1. HfW3C4 (space group C2/m): MACE-MPA-0 (machine-learned potential) shear modulus (VRH average) 138.7 GPa, Hill-averaged Young's modulus 357.1 GPa, Poisson's ratio νH in the Hill approximation 0.287, polycrystalline longitudinal sound velocity 5.592 km/s, vt (polycrystal) 3.057 km/s, ΘD (elastic) 458.0 K
2. Ni3AuSn6 (space group R-3m): MACE-MPA-0 (machine-learned potential) shear modulus (VRH average) 32.03 GPa, Hill-averaged Young's modulus 84.98 GPa, C11 120.9 GPa, C12 60.33 GPa, C13 61.46 GPa, C33 126.2 GPa
3. V3Mo (space group Immm): MACE-MPA-0 (machine-learned potential) shear modulus (VRH average) 46.44 GPa, Hill-averaged Young's modulus 129.9 GPa, Poisson's ratio νH in the Hill approximation 0.399, polycrystalline longitudinal sound velocity 6.115 km/s, vt (polycrystal) 2.512 km/s, ΘD (elastic) 350.9 K
4. Y3Co2Sn3 (space group C2/m): MACE-MPA-0 (machine-learned potential) shear modulus (VRH average) 31.66 GPa, Hill-averaged Young's modulus 82.93 GPa, Poisson's ratio νH in the Hill approximation 0.310, polycrystalline longitudinal sound velocity 4.093 km/s, vt (polycrystal) 2.149 km/s, ΘD (elastic) 253.7 K
5. In3Ga3Al2P2As6 (space group C2): PET-OMat-S (machine-learned potential) shear modulus (VRH average) 34.12 GPa, Hill-averaged Young's modulus 85.89 GPa, ω_max(Γ) of the simulation cell 378.0 cm⁻¹, mixing enthalpy with respect to Pmm2 In3AlPAs3 and Pmm2 Ga3AlPAs3 6.155 meV atom⁻¹, Poisson's ratio νH in the Hill approximation 0.258, Vickers hardness (empirical model) 5.153 GPa
6. MgCd3Hf4Bi4 (space group Amm2): PET-OMat-S (machine-learned potential) shear modulus (VRH average) 21.16 GPa, Hill-averaged Young's modulus 56.92 GPa, ω_max(Γ) of the simulation cell 215.5 cm⁻¹, mixing enthalpy with respect to I4/mmm MgHfBi and I4/mmm CdHfBi 0.912 meV atom⁻¹, Poisson's ratio νH in the Hill approximation 0.345, polycrystalline longitudinal sound velocity 2.923 km/s
7. Sc3AuO6 (space group P-1): MACE-MPA-0 (machine-learned potential) shear modulus (VRH average) 61.22 GPa, Hill-averaged Young's modulus 159.6 GPa, Poisson's ratio νH in the Hill approximation 0.304, polycrystalline longitudinal sound velocity 6.028 km/s, vt (polycrystal) 3.200 km/s, ΘD (elastic) 466.6 K
8. GaBiO4 (space group Cmmm): GGA-PBEsol shear modulus (VRH average) 71.91 GPa, Hill-averaged Young's modulus 188.8 GPa, Poisson's ratio νH in the Hill approximation 0.313, polycrystalline longitudinal sound velocity 5.748 km/s, vt (polycrystal) 3.001 km/s, ΘD (elastic) 438.1 K
9. CoNi2 (space group Immm): MEAM (force field) shear modulus (VRH average) 91.80 GPa, Hill-averaged Young's modulus 239.2 GPa, Poisson's ratio νH in the Hill approximation 0.303, polycrystalline longitudinal sound velocity 6.048 km/s, vt (polycrystal) 3.217 km/s, ΘD (elastic) 481.2 K
10. Ni2SeTe2 (space group P-1): PET-OMat-S (machine-learned potential) shear modulus (VRH average) 20.99 GPa, Hill-averaged Young's modulus 55.72 GPa, Poisson's ratio νH in the Hill approximation 0.327, polycrystalline longitudinal sound velocity 3.353 km/s, vt (polycrystal) 1.700 km/s, ΘD (elastic) 206.8 K
11. BaZnGe3 (space group I4mm): PET-OMat-S (machine-learned potential) shear modulus (VRH average) 19.73 GPa, Hill-averaged Young's modulus 52.21 GPa, C11 70.63 GPa, C12 47.34 GPa, C13 31.05 GPa, C33 82.88 GPa
12. H6Cd2SeSBr6 (space group P1): MACE-MPA-0+D3(BJ) (machine-learned potential) shear modulus (VRH average) 5.56 GPa, Hill-averaged Young's modulus 14.64 GPa, ω_max(Γ) of the simulation cell 2147 cm⁻¹, Poisson's ratio νH in the Hill approximation 0.318
13. Zn4SSe2Te (space group Amm2): Stillinger-Weber (force field) shear modulus (VRH average) 34.15 GPa, Hill-averaged Young's modulus 89.63 GPa, ω_max(Γ) of the simulation cell 413.5 cm⁻¹, Poisson's ratio νH in the Hill approximation 0.312, polycrystalline longitudinal sound velocity 4.955 km/s, vt (polycrystal) 2.589 km/s
14. Zn3Al5 (space group R-3m): MACE-MPA-0 (machine-learned potential) shear modulus (VRH average) 16.90 GPa, Hill-averaged Young's modulus 46.98 GPa, C11 89.78 GPa, C12 56.82 GPa, C13 64.61 GPa, C33 87.11 GPa
15. Y4GaScN6 (space group C2/m): PET-MAD-S 1.6 (machine-learned potential) shear modulus (VRH average) 88.58 GPa, Hill-averaged Young's modulus 224.2 GPa, ω_max(Γ) of the simulation cell 595.0 cm⁻¹, Poisson's ratio νH in the Hill approximation 0.266, polycrystalline longitudinal sound velocity 6.973 km/s, vt (polycrystal) 3.939 km/s
16. Fr2NaAlCl6 (space group Fm-3m): PET-MAD-S 1.6 (machine-learned potential) shear modulus (VRH average) 14.38 GPa, Hill-averaged Young's modulus 36.25 GPa, C11 43.17 GPa, C12 16.20 GPa, C44 15.02 GPa, Poisson's ratio νH in the Hill approximation 0.260